DFT results

| Formula | Symmetry | Case | Functional | Remark | Result | experiment |
|---|---|---|---|---|---|---|
| CsF₆KSe | P312, trigonal | - | PET-MAD-S 1.6+D3(BJ) (machine-learned potential) | - | VRH shear modulus G 3.91 GPa; Hill Young's modulus EH 10.84 GPa; second-order elastic constant C11 33.32 GPa; second-order elastic constant C12 26.20 GPa; second-order elastic constant C13 15.73 GPa; second-order elastic constant C33 11.96 GPa | - |
| Al₂Ni | P3̄m1, trigonal | - | SG4 | - | atomic volume 13.5 Å³/atom | - |
| In3BP4 | P-4m2 | - | GFN1-xTB (tight binding) | without LO-TO splitting | maximum zone-center phonon frequency (no LO-TO splitting) 557 cm^-1 | - |
| HfIr | P4/mmm, tetragonal | - | PBEsol+SOC | - | heat of formation -0.86 eV/atom | HfIr (phase not stated): formation enthalpy -196.1 kJ/mol (crystal structure not reported) |
| HfSi | Cmcm, orthorhombic | - | r2SCAN+SOC | - | heat of formation -0.86 eV/atom | HfSi (Pnma): formation enthalpy -34 kcal/mol, or -0.737 eV/atom (298 K, listed as formation energy) |
| Cu2ZnSiS2Te2 | C2 | +0.75% biaxial strain in the (001) plane | PET-MAD-S 1.6 (machine-learned potential) | - | atomic volume 22.0 Å³/atom | - |
| Sc3Mn2Zn | P4/mmm | - | DFT (PBEsol) | - | bulk modulus 84 GPa | - |
| AgRhS2 | R-3m | - | SCAN | - | heat of formation -0.48 eV/atom | - |
| half-Heusler TiPtGe | F-43m | +1.6% biaxial strain in the (001) plane | hybrid DFT (HSE06) | - | atomic volume 17.6 Å³/atom | - |
| CsLiSe | P4/nmm, tetragonal | - | DFT (PBEsol) | - | static dielectric constant κ 9.1 | - |
| GeHfN₂O | I4mm, tetragonal | - | MACE-MPA-0 (machine-learned potential) | - | heat of formation -1.24 eV/atom | - |
| C₄MoTi₆W | R3m, rhombohedral | - | DFT (r2SCAN) | - | near-Fermi-level density of states (DOS, window half-width ≈ 0.4 eV) 0.715 states/eV per atom | - |
| KNaO₆Ta₂ | Fm3̄m, cubic | (001) biaxial strain, ε = -3% | hybrid DFT (HSE06) | - | calculated minimum direct energy gap 3.707 eV; total energy per atom referenced to zero strain 42.43 meV/atom; average in-plane normal stress (+ tensile, − compressive) -19.14 GPa | - |
| TiB | I41/amd | - | HISS | - | calculated E_gap 0.00 eV | TiB (Pnma): band gap 0 eV (a metal, no gap) |
| Fe₃Nb₂Sn₂ | R3m, rhombohedral | keeping the Nb₂Ru₃Sn₂ lattice | DFT (PBEsol) | - | lowest zone-centre optic mode frequency (negative when imaginary) 109.7 cm^-1 | - |
| AuGaMgY | F4̄3m, cubic | - | WC | without LO-TO splitting | maximum zone-center phonon frequency (no LO-TO splitting) 214 cm^-1 | - |
| BaAgIn2 | R3m | - | WC | - | atomic volume 29.8 Å³/atom | - |
| Mg2Hg3Se3Te2 | R3m | +3% biaxial strain in the (0001) plane, other dimensions held | PBEsol+D3(BJ) | - | total energy per atom referenced to zero strain 18.75 meV/atom; average in-plane normal stress (+ tensile, − compressive) 3.185 GPa | - |
| AlO₆Pb₂Ta | Fm3̄m, cubic | (001) biaxial strain, ε = -1% | WC | - | total energy per atom referenced to zero strain 2.406 meV/atom; average in-plane normal stress (+ tensile, − compressive) -3.230 GPa | - |
| Ge₂O₆Zr | Cm, monoclinic | - | MACE-MPA-0 (machine-learned potential) | doubtful | atomic volume 11.3 Å³/atom | - |
| S₂Te | P3̄m1, trigonal | (0001) biaxial strain, ε = +1.5% | TASK | - | calculated E_gap 0.49 eV | - |
| Ag2CdGeS2Se2 | Fmm2 | - | PET-OMAD-S (machine-learned potential) | - | lowest zone-centre optic mode frequency (negative when imaginary) 30.25 cm^-1 | - |
| As₃Sc₄Se | Pm3̄m, cubic | - | hybrid DFT (HSE06) | - | lowest zone-centre optic mode frequency (negative when imaginary) 105.4 cm^-1 | - |
| NiPt | R-3m | - | hybrid DFT (HSE06) | - | atomic volume 13.6 Å³/atom | - |